First-principles data

formula	system	functional	remark	effective coordination number (ECN) of O	d_mean(O), bond length [Å]
6.25 cat.% Sc-doped tetragonal Hf0.5Zr0.5O2 (P42/nmc) with 1.56% compensating plus 3.12% uncompensated vacancies on the O sites	zero external stress, random alloy modelled by one Hf15Zr15Sc2O61 SQS	r2SCAN+rVV10	-	3.4	2.143
Hf0.5Zr0.5O2 + 3.12 at.% Ca (cation basis), orthorhombic Pbca, antipolar, with 1.56% of O sites empty to balance the dopant charge	lattice-matched to the polar phase's (001) plane under +3% biaxial strain, own minimum-energy orientation, cation disorder from a single Zr16Hf15CaO63 SQS	r2SCAN+rVV10	-	3.4	2.155
m-phase ZrO2 (P21/c) containing gallium at 6.25% and vanadium at 6.25% of all cations	zero external stress, random alloy modelled by one Zr28Ga2V2O64 SQS	r2SCAN+rVV10	-	3.1	2.085
tetragonal (P42/nmc) HfO2 co-doped with 6.25 at.% Gd and 6.25 at.% Ta (cation basis)	zero external stress, random alloy modelled by one Hf28Gd2Ta2O64 SQS	r2SCAN+rVV10	the tetragonal cell is distorted, and is tetragonal only on average	3.2	2.129
vacancy-compensated Er-doped Pca2₁ Hf0.5Zr0.5O2, Er on 6.25% of cation sites and vacancies on 1.56% of O sites	(111) film, -2% epitaxial strain, one Hf15Zr15Er2O63 SQS supercell	r2SCAN+rVV10	-	3.4	2.126
Gd/Nb co-substituted Pca2₁ HfO2 (Gd on 6.25% of cation sites, Nb on 6.25% of cation sites)	zero external stress, random alloy modelled by one Hf28Gd2Nb2O64 SQS	r2SCAN+rVV10	-	3.4	2.129
vacancy-compensated Sr-doped Pca2₁ Hf0.75Zr0.25O2, Sr on 6.25% of cation sites and vacancies on 3.12% of O sites	zero external stress, random alloy modelled by one Hf23Zr7Sr2O62 SQS	r2SCAN+rVV10	-	3.3	2.130
ZrO2 in the antipolar Pbca structure, dual-substituted on the cation sublattice with 3.12% Gd and 3.12% Nb	zero external stress, random alloy modelled by one Zr30GdNbO64 SQS	r2SCAN+rVV10	-	3.4	2.146
vacancy-compensated Gd-doped Pca2₁ Hf0.5Zr0.5O2, Gd on 12.5% of cation sites and vacancies on 3.12% of O sites	(001) film, -2% epitaxial strain, one Hf14Zr14Gd4O62 SQS supercell	r2SCAN+rVV10	-	3.4	2.132
monoclinic P21/c Hf0.5Zr0.5O2 with 18.8% cation-site La doping and 4.69% of O sites vacant for charge compensation	zero external stress, random alloy modelled by one Hf13Zr13La6O61 SQS	r2SCAN+rVV10	-	3.1	2.150
m-phase HfO2 (P21/c) containing aluminum at 3.12% and niobium at 3.12% of all cations	zero external stress, random alloy modelled by one Hf30AlNbO64 SQS	r2SCAN+rVV10	-	3.4	2.116
monoclinic Hf0.5Zr0.5O2 (P21/c) alloyed with Ti at 6.25% of the metal sites	lattice-matched to the polar phase's (001) plane under -2% biaxial strain, own minimum-energy orientation, cation disorder from a single Hf15Zr15Ti2O64 SQS	r2SCAN+rVV10	-	3.4	2.106
P42/nmc-phase Hf0.5Zr0.5O2 whose cation sites are 18.8% Tm and whose O sites are 4.69% vacant, the vacancies compensating the dopant	zero external stress, random alloy modelled by one Hf13Zr13Tm6O61 SQS	r2SCAN+rVV10	nearer to cubic than to tetragonal	3.6	2.173
HfO2 in the antipolar Pbca structure, dual-substituted on the cation sublattice with 12.5% In and 12.5% Nb	zero external stress, random alloy modelled by one Hf24In4Nb4O64 SQS	r2SCAN+rVV10	-	3.4	2.123
(Lu,Nb)-codoped HfO2 in the non-polar Pbcn phase, with Lu on 3.12% and Nb on 3.12% of cation sites	zero external stress, random alloy modelled by one Hf30LuNbO64 SQS	r2SCAN+rVV10	-	2.9	2.079
vacancy-compensated La-doped Pca2₁ Hf0.5Zr0.5O2, La on 6.25% of cation sites and vacancies on 1.56% of O sites	(111) film, +1% epitaxial strain, one Hf15Zr15La2O63 SQS supercell	r2SCAN+rVV10	-	3.3	2.147